Calculated properties

With LAK on r²SCAN geometries, we obtain for an O atom (bonded to 2 In and 1 Zn at 1.86 to 2.09 Å) in amorphous InGaZnO4 quenched at 3 K/ps (non-defective cell, melt-quench realization 1) (remark: such values missed their lab check; a learned potential made the glass) a NQCC C_Q for ¹⁷O of 4.75 MHz.